[r2SCAN] Zn4SeS3 [P-43m], La on Zn's site, an ordered alloy: minimum La–S interatomic distance in charge state +1 = 2.70 angstrom, displacement of La from the lattice site in charge state +1 = 0.47 angstrom